Q: What does r²SCAN give for TiVPd10 (space group C2/m)?
A: The average distance from the Ti site to its 12 nearest neighbors is 2.736 angstrom.